First-principles data

According to r2SCAN+rVV10 with HSE06 band edges, the hexagonal YCuO2 (11-20)/rhombohedral MoS2 (0001) heterointerface has a barrier height for holes going from YCuO2 to MoS2 of -0.07 eV and a barrier height for electrons going from MoS2 to YCuO2 of 2.45 eV. According to r2SCAN+rVV10 with HSE06 band edges, R-3c InF3(10-14) on P21/c La2SiO5(10-1) has a barrier height for holes going from InF3 to La2SiO5 of -2.78 eV and a barrier height for electrons going from La2SiO5 to InF3 of -2.58 eV. At the r2SCAN+rVV10 with HSE06 band edges level, the orthorhombic GeS (100)/trigonal CaMg2N2 (10-11) heterointerface shows a barrier height for holes going from GeS to CaMg2N2 of 0.27 eV and a barrier height for electrons going from CaMg2N2 to GeS of -1.34 eV. According to r2SCAN+rVV10 with HSE06 band edges, the cubic GaSb (110)/rhombohedral RbNdS2 (10-14) heterointerface (remark: 4f levels left out) has a barrier height for holes going from GaSb to RbNdS2 of 1.81 eV and a barrier height for electrons going from RbNdS2 to GaSb of -0.66 eV.